Calculated properties

Ga₂PAs in R3m, rhombohedral, R3m order with 12% unlike pairs | PBE | calculated density 4.566 g/cc | average nearest-neighbor distance 2.418 angstrom | cell length a 3.992 angstrom | cell parameter along the c axis 77.56 angstrom
ScNbSe4 in P-6m2 | PBE+D3(BJ) | calculated density 5.650 g/cc | average nearest-neighbor distance 2.648 angstrom | cell length a 3.461 angstrom | cell parameter along the c axis 12.86 angstrom | mean Sc-site bond distance (CN = 6) 2.691 angstrom
PbRuO₃ in Pm3̄m, cubic | PBEsol | calculated density 9.796 g/cc | average nearest-neighbor distance 2.124 angstrom | cell length a 3.923 angstrom | mean Pb-site bond distance (CN = 12) 2.774 angstrom
CoNiSbI in P3m1 | PBEsol | calculated density 8.624 g/cc | average nearest-neighbor distance 2.562 angstrom | cell length a 3.916 angstrom | cell parameter along the c axis 5.310 angstrom | mean Co-site bond distance (CN = 8) 2.609 angstrom
Cu₂ScAlO₄ in P2/m, monoclinic | PBEsol | calculated density 4.851 g/cc | average nearest-neighbor distance 1.871 angstrom | cell length a 5.287 angstrom | unit-cell parameter b 3.027 angstrom | cell parameter along the c axis 5.903 angstrom | cell angle beta (conventional cell) 107.6 °
TaNb3As2Sb2 in Pmm2 | r²SCAN | calculated density 9.107 g/cc | average nearest-neighbor distance 2.683 angstrom | cell length a 3.569 angstrom | unit-cell parameter b 3.577 angstrom | cell parameter along the c axis 12.18 angstrom | mean Sb-site bond distance (CN = 6) 2.776 angstrom
NbAlAs2 in P3m1, at 12 GPa | PBEsol | calculated density 6.389 g/cc | average nearest-neighbor distance 2.419 angstrom | mean As-site bond distance (CN = 4) 2.466 angstrom
InAl₂BN₄ in Cm, monoclinic | PBE | calculated density 4.625 g/cc | average nearest-neighbor distance 1.774 angstrom | cell length a 11.15 angstrom | unit-cell parameter b 3.104 angstrom | cell parameter along the c axis 5.467 angstrom | cell angle beta (conventional cell) 116.6 °
K₄MoPtF₁₂ in R3̄m, rhombohedral | PBE | calculated density 3.582 g/cc | average nearest-neighbor distance 2.197 angstrom | mean Mo-site bond distance (CN = 6) 1.969 angstrom
NbCu in R-3m | PBE | calculated density 8.370 g/cc | average nearest-neighbor distance 2.759 angstrom | cell length a 2.759 angstrom | cell parameter along the c axis 14.12 angstrom | mean Nb-site bond distance (CN = 12) 2.801 angstrom
hcp Mg in P6₃/mmc, hexagonal | PBEsol | calculated density 1.795 g/cc | average nearest-neighbor distance 3.145 angstrom | cell length a 3.192 angstrom | cell parameter along the c axis 5.098 angstrom | mean Mg-site bond distance (CN = 12) 3.168 angstrom; vs measured: density = 1.738 g/cm³ (at STP), a = 3.2 Å (hcp)
CuNiCl₄ in Cmmm, orthorhombic | PBEsol | calculated density 3.905 g/cc | average nearest-neighbor distance 2.314 angstrom | cell length a 7.764 angstrom | cell parameter along the c axis 3.455 angstrom | mean Ni-site bond distance (CN = 6) 2.324 angstrom
zinc-blende GaAs in F4̄3m, cubic | PBEsol | calculated density 5.294 g/cc | average nearest-neighbor distance 2.451 angstrom | cell length a 5.661 angstrom | mean As-site bond distance (CN = 4) 2.451 angstrom; vs measured: density = 5.32 g/cm³ (zincblende, 300 K), a = 5.65 Å (300 K)
Ag3As in P63/mmc | PBEsol | calculated density 9.114 g/cc | average nearest-neighbor distance 2.635 angstrom | cell length a 4.550 angstrom | cell parameter along the c axis 8.100 angstrom | mean first-shell distance ⟨R⟩ for the Ag site 2.898 angstrom
HfTi in Cmmm, orthorhombic | PBE | calculated density 9.426 g/cc | average nearest-neighbor distance 2.947 angstrom | cell length a 3.115 angstrom | unit-cell parameter b 5.116 angstrom | cell parameter along the c axis 5.004 angstrom | mean Ti-site bond distance (CN = 10) 3.000 angstrom
ScTaInC in P6̄m2, hexagonal | PBEsol | calculated density 9.011 g/cc | average nearest-neighbor distance 2.414 angstrom | cell length a 3.199 angstrom | cell parameter along the c axis 14.67 angstrom | mean Ta-site bond distance (CN = 3) 2.166 angstrom